Calculated properties

Calculations on 4H-Ge (under biaxial strain of +2.4% in the (11-20) plane) with DFT-PBEsol (remark: without LO-TO splitting) yield a highest zone-center phonon frequency of 273 cm⁻¹. As measured, unstrained Ge (diamond, Fd-3m) has a highest zone-centre phonon of 300.7 cm⁻¹ (single crystal, 298 K, Raman scattering).

Calculations on ZrAuCuAl (F-43m) with SOGGA11 (remark: without LO-TO splitting) yield a highest zone-center phonon frequency of 213 cm⁻¹.

With PET-OMAD-S (machine-learned potential), we obtain for Ta3VC2 (Pm) (remark: without LO-TO splitting) a highest zone-center phonon frequency of 717 cm⁻¹.

With DFT-PBEsol, we obtain for V2S5 (C2/c) (in the unit cell of Ta2S5) (remark: without LO-TO splitting) a highest zone-center phonon frequency of 422 cm⁻¹.

Calculations on YRhSi (P4/nmm) with SevenNet-0 (machine-learned potential) (remark: without LO-TO splitting) yield a highest zone-center phonon frequency of 305 cm⁻¹.

With DFT-PBEsol, we obtain for AcHgO6I (P312) (under biaxial strain of +1% in the (10-10) plane) (remark: without LO-TO splitting) a highest zone-center phonon frequency of 681 cm⁻¹.

Calculations on SnS (P63mc) with r2SCAN+rVV10 (remark: without LO-TO splitting) yield a highest zone-center phonon frequency of 293 cm⁻¹.

Calculations on B3N2P (I-4m2) (under biaxial strain of +0.75% in the (110) plane) with DFT-PBEsol (remark: without LO-TO splitting) yield a highest zone-center phonon frequency of 1023 cm⁻¹.

Calculations on MgPd5 (Cmmm) with DFT-r2SCAN (remark: without LO-TO splitting) yield a highest zone-center phonon frequency of 259 cm⁻¹.

Calculations on Sc4In3N7 (R3m) with DFT-PBEsol (remark: without LO-TO splitting) yield a highest zone-center phonon frequency of 624 cm⁻¹.

With DFT-PBEsol, we obtain for Ca2NiPtGa (Imm2) (external pressure of 3 GPa) (remark: without LO-TO splitting) a highest zone-center phonon frequency of 246 cm⁻¹.

Calculations on Ta2W4Ru (R-3m) with DFT-PBEsol (remark: without LO-TO splitting) yield a highest zone-center phonon frequency of 192 cm⁻¹.

Calculations on AgIr7 (P4/mmm) with GFN1-xTB (tight binding) (remark: without LO-TO splitting) yield a highest zone-center phonon frequency of 162 cm⁻¹.

With MACE-MPA-0 (machine-learned potential), we obtain for YInSbAsO8 (I-4m2) (remark: without LO-TO splitting) a highest zone-center phonon frequency of 849 cm⁻¹.

With PET-OMat-S (machine-learned potential), we obtain for MgGePAs (R3m) (remark: without LO-TO splitting) a highest zone-center phonon frequency of 386 cm⁻¹.

Calculations on GaAlB2N4 (R3m) with DFT-PBEsol (remark: without LO-TO splitting) yield a highest zone-center phonon frequency of 1150 cm⁻¹.

Calculations on Hg4SSeTe2 (P-42m) with DFT-r2SCAN (remark: without LO-TO splitting) yield a highest zone-center phonon frequency of 220 cm⁻¹.

Calculations on NbSTe (P3m1) (in the unit cell of VSTe) with r2SCAN+rVV10 (remark: without LO-TO splitting) yield a highest zone-center phonon frequency of 350 cm⁻¹.

Calculations on ZrTiAs (I4/mmm) (external pressure of 10 GPa) with DFT-HSE06 (remark: without LO-TO splitting) yield a highest zone-center phonon frequency of 399 cm⁻¹.

With DFT-PBEsol, we obtain for Y2In2GaN5 (R-3m) (remark: without LO-TO splitting) a highest zone-center phonon frequency of 577 cm⁻¹.

With DFT-r2SCAN, we obtain for In5GaS8 (I-4) (external pressure of 4 GPa) (remark: without LO-TO splitting) a highest zone-center phonon frequency of 323 cm⁻¹.

Calculations on chalcopyrite MgSiAs2 ([001], [100] shear strain component = +1.8%) with DFT-PBEsol (remark: without LO-TO splitting) yield a highest zone-center phonon frequency of 389 cm⁻¹.

Calculations on beta1-Ni3Si ([110], [001] shear strain component = +4.5%) with DFT-r2SCAN (remark: without LO-TO splitting) yield a highest zone-center phonon frequency of 350 cm⁻¹.

With DFT-PBEsol, we obtain for YTaAs (I4/mmm) (ε_biax = +2.25% in the (001) plane, all other strains zero) (remark: without LO-TO splitting) a highest zone-center phonon frequency of 206 cm⁻¹.